ZrVN2 (P4/mmm)
functional: r²SCAN
remark: doubtful: two programs disagree under PBEsol
alloy formation enthalpy from the Fm-3m parent compounds ZrN and VN: 16.46 meV per atom